In atom inserted into amorphous Y2O3, charge +2, mean over cells' lowest sites; r²SCAN (remark: this method missed its lab check; a learned potential made the glass); distance from In to its nearest neighbor 2.18 Å
gallium(III) phosphide (F-43m, #216), In substituting for Ga at the P core of the full 60° dislocation, Burgers vector 1/2⟨110⟩, line along ⟨110⟩, glide plane (111), core structure: glide set, with a 5/7 ring and a single period, one defect per 15.4 Å of line; r²SCAN; d_NN(In), bulk, q = 0 2.50 Å; Löwdin partial charge of In in the bulk for the 0 charge state 0.32 e; relaxation volume Ω_rel in the bulk for charge state 0 10.0 Å³